[DD-PBE0 on HSE06 geometries] monoclinic ZrO2, Pb_Zr defect, charge -1, spin 1/2, about C1 symmetry, nucleus: O with 3 Zr at 2.13 to 2.21 Å and 1 Pb at 2.31 Å, 2.31 Å from the atom with the most spin (remark: this charge is never the stable one): ¹⁷O hyperfine coupling (Axx + Ayy + Azz)/3 = -69.5 MHz, anisotropic ¹⁷O hyperfine coupling constant b (A∥ = a + 2b) = -16.6 MHz, electric quadrupole interaction constant eQV_zz/h of O-17 = -1.26 MHz, Voronoi spin population of the atom = 0.107 electrons
[LC-ωPBE-D3(BJ)/SMD//B3LYP-D4] aqueous scission of the gallium–oxygen bond in GaCl2(H2O)-OGa(OH)2(H2O) (a molecular model for Ga2O3) by HF in the presence of H3O⁺, 3 extra explicit H2O, [preassociated etchant] = 1 M, via initial coordination of the entering group to the metal (remark: this method missed its lab check; the change with temperature is unreliable; rough, as its top isn't a saddle; the metal has fewer neighbors than in many solids, so may react far more easily than its film; the metal may hold too few waters; ωB97M-V's barriers on metals are below measured ones; forms with a further bridge, which can be much lower, were left out): log10 k (Eyring, per bond, k in s⁻¹, 80 °C, 1 M preassociated etchant) = 9.2
[HSE06-D3(BJ)//r2SCAN+rVV10] bare Ge(111), with adatoms and rest atoms (2×2), etch step XeF2(g) → 2 F (each on 1 Ge) + Xe (near the surface, with no covalent bond to it) (XeF2 breaking its Xe-F bond), lateral cell size: 1.66 nm² (remark: its k-points omit Γ, so the gap may be too wide): calculated electronic band gap of the thin slab prior to the step, with surface states included = 0.86 eV, highest occupied orbital energy of the initial slab on the absolute vacuum scale = -4.88 eV, E_LUMO (slab, before reaction, vs. vacuum) = -4.01 eV, calculated HOMO–LUMO gap of the thin slab with the reaction products adsorbed, including surface states = 0.68 eV
[r²SCAN] wurtzite CdSe (P63mc) with Br on 6.25% of the Se sites (1.1×10²¹ cm⁻³), periodic array of neutral dopants, at the undoped r2SCAN+rVV10 lattice, no spin-orbit coupling (remark: the same calculation in HSE06 missed its lab check): calculated host band gap change from the same number of free electrons alone (jellium countercharge, no dopant atoms) = -0.033 eV, optical band gap widening (undoped host, same electron concentration, jellium background) = 1.533 eV, optical mass m_opt with the donors replaced by host atoms and jellium at the same free-electron count = 0.469 m_e, unscreened free-carrier plasma energy of the undoped crystal with as many electrons and a uniform neutralising background = 1.80 eV
[r2SCAN with HSE06 band edges] Al7BN8 in Cm, Mn on Al's site, an ordered alloy, on the 4b site with 4 N neighbours at a mean 1.90 Å (remark: less sure for a partly filled d or f shell; a charge may not be stable; an unsure finite-size correction; the host's gap may be too narrow; this method missed its lab check): E(+3/+2) - E_VBM = 0.07 eV, E_CBM - E(+3/+2) = 5.02 eV
[PBEsol on HSE06 geometries] zinc oxide ZnO, Ag_Zn-Mg_Zn associate, +1 charge state, S = 1, near-C1 symmetry: summed spin population Σρ(Ag) = 0.50 electrons, summed spin population Σρ(Mg) = 0.00 electrons, summed spin population Σρ(O) = 1.30 electrons, summed spin population Σρ(Zn) = 0.20 electrons
[r2SCAN with HSE06 band edges] GaAl3P4 in P-43m, Ir on Al's site, an ordered alloy: highest stable charge state = 2 e
[LAK on r2SCAN geometries] Ga2O3 in the amorphous phase, Ga atom (bonded to 4 O; to 5 O without the defect; 2.18 Å from the defect) at an O vacancy holding one H (charge +1; as H on metal; the missing O was bonded to 3 Ga; nearest metals Ga at 1.9 Å, Ga at 1.9 Å, Ga at 2.2 Å, Ga at 3.2 Å and Ga at 3.4 Å) (remark: such values missed their lab check; a learned potential made the glass): ⁷¹Ga NMR quadrupolar coupling parameter C_Q = 28.4 MHz
[r2SCAN+rVV10] single aluminum adatom on aluminum (111) with nickel on a quarter of the top-layer lattice sites (remark: a lower site may have been missed; the adatom is metastable, as it's lower once it enters or rearranges the surface; the adatom is partly embedded, or the surface buckles under it; the clean slab's structure differs between functionals; the added element's arrangement is assumed): energy change on swapping places with a surface atom = -0.705 eV
[DD-PBE0] Cl interstitial in low-density amorphous InGaZnO4 (5.24 g/cm³), average over sites (remark: a learned potential made the glass; not checked against measurements; a lower hop is often missed; one hop doesn't show how mobile it is): minimum hopping barrier Eb of Cl in charge state -1 = 0.65 eV
[LAK ΔSCF on r2SCAN geometries] amorphous In-Ga-Zn-O (In:Ga:Zn = 3:2:1), Ga atom (neighbours O at 1.79, 1.80, 1.83 and 1.95 Å; nearest metal In at 3.02 Å; 2.36 Å from the defect) at interstitial H (charge +1; as a hydroxyl; nearest metals Ga at 2.4 Å, In at 2.5 Å, In at 2.8 Å, In at 2.9 Å and In at 3.0 Å) (remark: not checked against measurements; a learned potential made the glass; without the cell's charged background, about 0.2 eV higher per unit of positive charge): EB(Ga 2p) − ⟨EB(Ga 2p, defect-free film)⟩ = 0.24 eV
[HSE06 on r2SCAN geometries] amorphous In-Ga-Zn-O (In:Ga:Zn = 3:1:1), O atom (bonded to 2 In, 1 Ga and 1 Zn; 3.81 Å from the defect) at interstitial H (charge -1; as a hydroxyl; nearest metals Ga at 2.4 Å, In at 2.5 Å, In at 2.6 Å, Ga at 2.9 Å and In at 3.1 Å) (remark: such values missed their lab check; a learned potential made the glass; it may ionize in a larger cell; metals trap two of the electrons, and in HSE06 such forms are almost never as stable as charge +1; includes a lasting rearrangement of the glass): ¹⁷O quadrupole coupling constant (C_Q) = -2.25 MHz